First-principles data

compound & case & functional & remark & change in ionisation energy from the bare film (from the bulk band edge, mean of both faces) [eV] \\
\hline
a free-standing (001) film of 6 cation layers cut from tetragonal (P42/nmc) HfO2 & indexed on a 3.6 × 3.6 × 5.2 Å cell, with 4 H2O taken up on each face per 25 Å² cell & r2SCAN+rVV10 & not checked against measurements; the bare film is only metastable; it may have no barrier to the lower form; some molecules are loosely bound and turn easily; sensitive to the arrangement of H; only metastable & -0.77 \\
substrate-free Hf₀.₅Zr₀.₅O₂ film 8 cation layers thick, cut parallel to the (100) plane of the tetragonal P42/nmc crystal & indexed on a 3.6 × 3.6 × 5.2 Å cell, Hf and Zr in alternate planes, with 5 H2O taken up on each face per 37 Å² cell & one-shot HSE06 on r2SCAN+rVV10 orbitals and geometries & not checked against measurements; the bare film is only metastable; it may have no barrier to the lower form; some molecules are loosely bound and turn easily; sensitive to the arrangement of H; only metastable & -1.22 \\
a free-standing (101) film of 8 cation layers cut from polar orthorhombic (Pca21) ZrO2 & polar axis c, with 2 × (F⁻ added on the positive face and O replaced by F on the negative face) per 37 Å² cell & HSE06 on r2SCAN+rVV10 geometries & not checked against measurements; the bare film is only metastable & -0.06 \\